{"formula": "low-density non-crystalline InGaZnO4 (mass density 4.75 g/cm³)", "case": "In atom (bonded to 5 O; to 4 O without the defect; 3.06 Å from the defect) at interstitial H (charge +1; as a hydroxyl; nearest metals Zn at 2.6 Å, Zn at 2.6 Å and In at 3.1 Å)", "xc": "LAK on r2SCAN geometries", "remark": "such values missed their lab check, which had only other elements; a learned potential made the glass", "quadrupole coupling C_Q of ¹¹⁵In [MHz]": -316}